Computed values

rev-vdW-DF2 with HSE06 band edges run on cristobalite-like GeSe2 (I-42d), C on Ge's site, with the pure elements as reservoirs (remark: not checked against measurements) finished: defect formation energy E^f for a mid-gap Fermi level = 3.05 eV, thermodynamically stable charge state at EF = E_VBM + Eg/2 = 0.00 e
HSE06 run on triclinic HZO (HfZrO4) (P-1), Fe_i defect, ordered compound, μi set to the pure elements (remark: a lower state may be missing; a hybrid suits this metal reservoir poorly; not checked against measurements) finished: defect formation energy E^f for a mid-gap Fermi level = 1.26 eV, thermodynamically stable charge state at EF = E_VBM + Eg/2 = 2 e, formation energy at the VBM for charge state +4 = -6.36 eV, formation energy at the VBM for charge state +3 = -6.07 eV, formation energy at the VBM for charge state +2 = -4.19 eV, formation energy at the VBM for charge state +1 = -0.76 eV
rev-vdW-DF2 with HSE06 band edges run on zinc blende GeSi, Ru_Si defect, μi = μi(pure element) for every species (remark: not checked against measurements) finished: defect formation energy E^f for a mid-gap Fermi level = 1.47 eV, thermodynamically stable charge state at EF = E_VBM + Eg/2 = 0.00 e
r2SCAN with HSE06 band edges run on anosovite-type tantalum(V) nitride, La_Ta defect, 8f Wyckoff site, 6 N neighbours at a mean 2.09 Å, elemental reservoirs (remark: not checked against measurements) finished: defect formation energy E^f for a mid-gap Fermi level = 2.79 eV, thermodynamically stable charge state at EF = E_VBM + Eg/2 = 0.00 e
rev-vdW-DF2 with HSE06 band edges run on m-hafnium oxide, Cd_Hf defect, μi = μi(pure element) for every species (remark: not checked against measurements) finished: defect formation energy E^f for a mid-gap Fermi level = 7.82 eV, thermodynamically stable charge state at EF = E_VBM + Eg/2 = -2 e
rev-vdW-DF2 with HSE06 band edges run on α-germanium telluride, Cu_Ge defect, μi = μi(pure element) for every species (remark: not checked against measurements) finished: defect formation energy E^f for a mid-gap Fermi level = 0.21 eV, thermodynamically stable charge state at EF = E_VBM + Eg/2 = -1 e
r2SCAN with HSE06 band edges run on 3C-carborundum (F-43m), Mn on the C site, with the pure elements as reservoirs (remark: not checked against measurements) finished: defect formation energy E^f for a mid-gap Fermi level = 4.71 eV, thermodynamically stable charge state at EF = E_VBM + Eg/2 = 2 e
rev-vdW-DF2 with HSE06 band edges run on 3C-gallium phosphide, Ti_Ga defect, μi = μi(pure element) for every species (remark: not checked against measurements) finished: defect formation energy E^f for a mid-gap Fermi level = 0.62 eV, thermodynamically stable charge state at EF = E_VBM + Eg/2 = 0.00 e
r2SCAN with HSE06 band edges run on α-Si3N4 (P31c), interstitial Pd, in the growth that favours it most, with chemical potentials relative to the elements of -0.28 eV for Pd (remark: a lower state may be missing; not checked against measurements) finished: defect formation energy E^f for a mid-gap Fermi level = 3.02 eV
HSE06 run on tetragonal barium titanate (P4mm), Cu_Ti defect, μi = μi(pure element) for every species (remark: the perfect host is probably unstable at 0 K; a hybrid suits this metal reservoir poorly; not checked against measurements) finished: defect formation energy E^f for a mid-gap Fermi level = 8.25 eV, thermodynamically stable charge state at EF = E_VBM + Eg/2 = -2 e, formation energy at the VBM for charge state -1 = 11.11 eV, formation energy at the VBM for charge state -2 = 11.61 eV, formation energy at the VBM for charge state -3 = 14.34 eV
rev-vdW-DF2 with HSE06 band edges run on cubic In4AsP3 (P-43m), Zn_i defect, ordered compound, μi set to the pure elements (remark: a lower state may be missing; not checked against measurements) finished: defect formation energy E^f for a mid-gap Fermi level = 1.20 eV, thermodynamically stable charge state at EF = E_VBM + Eg/2 = 2 e
rev-vdW-DF2 with HSE06 band edges run on bixbyite In2O3 (Ia-3), Ni on In's site, on the 8a site with 6 O neighbours at a mean 2.18 Å, with the pure elements as reservoirs (remark: not checked against measurements) finished: defect formation energy E^f for a mid-gap Fermi level = 1.98 eV, thermodynamically stable charge state at EF = E_VBM + Eg/2 = 1 e
rev-vdW-DF2 with HSE06 band edges run on GeSi3 (P-4m2), K on Si's site, an ordered alloy, on the 2g site with 2 Si + 2 Ge neighbours at a mean 2.38 Å, with the pure elements as reservoirs (remark: not converged with the cell's size; not checked against measurements) finished: defect formation energy E^f for a mid-gap Fermi level = 3.61 eV, thermodynamically stable charge state at EF = E_VBM + Eg/2 = 0.00 e
r2SCAN+rVV10 with HSE06 band edges run on 2H-tungsten diselenide, Ti_W defect, μi = μi(pure element) for every species (remark: not checked against measurements) finished: defect formation energy E^f for a mid-gap Fermi level = -1.40 eV, thermodynamically stable charge state at EF = E_VBM + Eg/2 = -1 e
HSE06 run on bixbyite scandium oxide, Si_i defect, μi = μi(pure element) for every species (remark: a lower state may be missing; not checked against measurements) finished: defect formation energy E^f for a mid-gap Fermi level = 0.72 eV, thermodynamically stable charge state at EF = E_VBM + Eg/2 = 4 e, formation energy at the VBM for charge state +4 = -10.70 eV, formation energy at the VBM for charge state +2 = -3.11 eV, formation energy at the VBM for charge state 0 = 6.02 eV, formation energy at the VBM for charge state -2 = 16.02 eV
rev-vdW-DF2 with HSE06 band edges run on tetragonal lead titanate (P4mm), Cu_i defect, μi = μi(pure element) for every species (remark: a lower state may be missing; not checked against measurements) finished: defect formation energy E^f for a mid-gap Fermi level = 2.00 eV, thermodynamically stable charge state at EF = E_VBM + Eg/2 = 1 e
r2SCAN+rVV10 with HSE06 band edges run on tellurium-I, S_Te defect, μi = μi(pure element) for every species (remark: an unsure finite-size correction; not checked against measurements) finished: defect formation energy E^f for a mid-gap Fermi level = 0.23 eV, thermodynamically stable charge state at EF = E_VBM + Eg/2 = 0.00 e
r2SCAN+rVV10 with HSE06 band edges run on hexagonal cadmium selenide, Si_i defect, μi = μi(pure element) for every species (remark: a lower state may be missing; not checked against measurements) finished: defect formation energy E^f for a mid-gap Fermi level = 2.12 eV, thermodynamically stable charge state at EF = E_VBM + Eg/2 = 2 e
r2SCAN+rVV10 with HSE06 band edges run on zinc blende indium phosphide, Bi_P defect, μi = μi(pure element) for every species (remark: not checked against measurements) finished: defect formation energy E^f for a mid-gap Fermi level = 1.24 eV, thermodynamically stable charge state at EF = E_VBM + Eg/2 = 0.00 e
r2SCAN with HSE06 band edges run on monoclinic zirconia, Cu_Zr defect, μi = μi(pure element) for every species (remark: not checked against measurements) finished: defect formation energy E^f for a mid-gap Fermi level = 9.80 eV, thermodynamically stable charge state at EF = E_VBM + Eg/2 = -2 e
rev-vdW-DF2 with HSE06 band edges run on rhombohedral antimony telluride, Mo_Sb defect, μi = μi(pure element) for every species (remark: an unsure finite-size correction; not checked against measurements) finished: defect formation energy E^f for a mid-gap Fermi level = 1.00 eV, thermodynamically stable charge state at EF = E_VBM + Eg/2 = 0.00 e
rev-vdW-DF2 with HSE06 band edges run on alpha-quartz silica, N_i defect, μi = μi(pure element) for every species (remark: a lower state may be missing; not checked against measurements) finished: defect formation energy E^f for a mid-gap Fermi level = 4.29 eV, thermodynamically stable charge state at EF = E_VBM + Eg/2 = 0.00 e
HSE06 run on zinc blende cadmium sulfide (F-43m), Zn_Cd defect, μi = μi(pure element) for every species (remark: not checked against measurements) finished: defect formation energy E^f for a mid-gap Fermi level = -0.31 eV, thermodynamically stable charge state at EF = E_VBM + Eg/2 = 0.00 e, formation energy at the VBM for charge state 0 = -0.31 eV
r2SCAN with HSE06 band edges run on magnesium aluminate spinel, F_O defect, μi = μi(pure element) for every species (remark: not checked against measurements) finished: defect formation energy E^f for a mid-gap Fermi level = -0.17 eV, thermodynamically stable charge state at EF = E_VBM + Eg/2 = 1 e